DFT results

Calculations on Ga2B4AsSb5 [#25] with HSE06 yield a calculated smallest direct gap of 0.534 eV. With PBEsol, we obtain for La2AsBi [P4/mmm] a volume of 31.9 Å³ per atom. With optPBE-vdW, we obtain for Ru3PtNiAl5 [#99] ([001], [100] shear strain component = +1.5%) a density of states within about 0.2 eV of the Fermi level of 0.408 states/eV per atom. Calculations on B6As [R-3m] (+2.25% shear strain between [0001] and [11-20]) with PBEsol yield an energy relative to the unstrained cell of 2.538 meV/atom and a shear stress of 3.930 GPa. Calculations on ordered CsTa0.25Nb0.75N2 [#81] with B3LYP yield a calculated smallest direct gap of 3.198 eV. Calculations on Ba2ScBiPb2O9 [#65] with r2SCAN yield a formation energy of -2.04 eV per atom. Calculations on K2TaBr6 [#225] (uniaxial strain ε = +2.4% along [110]) with HSE06 (remark: doubtful: the cells may be in different spin or electronic states, so their differences needn't come from the stated change) yield a volume of 33.3 Å³ per atom. Calculations on Ba2CN2H2 [#164] with rev-vdW-DF2 yield a mean electron effective mass of 0.96 electron masses. With HSE06, we obtain for RbZnSeH [#166] a calculated smallest direct gap of 2.929 eV. Calculations on ordered Bi2S0.5Se0.5Te2 [#8] with r2SCAN+D3(BJ) yield a volume of 32.3 Å³ per atom. With MACE-MPA-0+D3(BJ) (machine-learned potential), we obtain for molybdenum(IV) oxide [#160] an elastic constant C44 of 8.29 GPa and a Poisson's ratio (Hill average) of 0.227. Calculations on Ta8Nb2Pd [C2/m] (-0.8% uniaxial strain along [010]) with r2SCAN yield a volume of 17.7 Å³ per atom. Calculations on LaCoGe [P4/nmm] (-1.5% biaxial strain in the (001) plane) with PBEsol yield a mean in-plane stress, positive in tension of -2.005 GPa. Calculations on MgIr2O6 [Cmmm] with N12 yield a density of states within about 0.4 eV of the Fermi level of 0.507 states/eV per atom and an energy relative to the P42/mnm order of 27.42 meV/atom. Calculations on PtAl3 [P63/mmc] with HSE06 (remark: doubtful) yield a density of states within about 0.2 eV of the Fermi level of 0.289 states/eV per atom. With BLYP, we obtain for LaCsSeTe [#160] a formation energy of -1.75 eV per atom. Calculations on RhAgF6 [#148] with PBEsol yield a net magnetic moment of 0.25 μB per atom. With r2SCAN, we obtain for manganese hexafluorozirconate [#148] a calculated band gap of 3.56 eV. Calculations on CsYMnCl6 [#163] with BEEF-vdW yield a largest spin moment on one atom of 4.495 μB. With ωB97X, we obtain for TiRuAl2 [#216] ((111) biaxial strain, ε = +1.5%) a calculated band gap of 4.38 eV. Calculations on YTaN2O [Pmc21] (at 20 GPa) with PBEsol yield a mean electron effective mass of 0.37 electron masses. With MACE-MPA-0 (machine-learned potential), we obtain for SrAu2Zn2 [#129] an elastic constant C44 of 18.11 GPa, a Poisson's ratio (Hill average) of 0.397, a longitudinal speed of sound in a polycrystal of 2.817 km/s, a transverse speed of sound in a polycrystal of 1.163 km/s and an elastic Debye temperature of 139.7 K. With LDA, we obtain for BaIr2BAs [I4mm] a calculated band gap of 0.00 eV. With r2SCAN+D3(BJ), we obtain for C8H18P2O4 [C2/m] a mean electron effective mass of 2.57 electron masses.